DFT results

Crystal & Space group & Case & Functional & Remark & Isotropic ⁷³Ge hyperfine coupling a [MHz] & Axial ⁷³Ge hyperfine coupling b (A∥ = a + 2b) [MHz] \\
\hline
zinc-blende SiGe & F-43m & B on Ge's site next to a vacancy of Si, an ordered alloy, charge -1, spin 1, about C3v symmetry, nucleus: Ge with 3 Si at 2.42 Å, with the most spin, mean of 3 alike & HSE06 & the ground state is unsure; the isotropic part lacks core polarization & -112 & -7.04 \\
α-germanium & - & F_{i}–Va_{Ge} pair, at the measured lattice, charge -2, spin 1/2, about C1 symmetry, nucleus: Ge with 4 Ge at 2.46 to 2.52 Å, 2.52 Å from the atom with the most spin & PBEsol on HSE06 geometries & probably depends on the cell's size; sensitive to the k-mesh; rough, as it's sensitive to the k-mesh; the isotropic part lacks core polarization & -19.2 & -2.24 \\
rutile germanium dioxide & P4_2/mnm & N_{O} center, charge 0, spin 1/2, about C2v symmetry, nucleus: Ge with 5 O at 1.88 to 1.89 Å and 1 N at 1.93 Å, 1.93 Å from the atom with the most spin & PBEsol on HSE06 geometries & the isotropic part lacks core polarization & 13.9 & 0.33 \\